With DFT-r2SCAN, we obtain for a defect pair of a H interstitial and a N dopant on an O site in corundum (aluminium oxide) (charge 0, C1 symmetry) a H···O distance from the defect H atom to the nearest acceptor it points toward of 1.869 Å, a N–H bond length at the defect of 1.020 Å and a total magnetic moment (spin contribution) of 0 μ_B.

With DFT-r2SCAN, we obtain for a defect pair of a H interstitial and a Be dopant on a Ga site in β-gallia (C2/m, monoclinic) (charge +1, at a 4-fold site of Ga, C1 symmetry, atom: the defect's H, with 1 O as neighbours) a H···O distance to the nearest acceptor that the O–H bond points toward of 2.18 Å, a R(O···O) to the nearest acceptor faced by the O–H group of 2.99 Å and an O-H···O angle to the nearest acceptor that the O-H bond points toward of 140 degrees.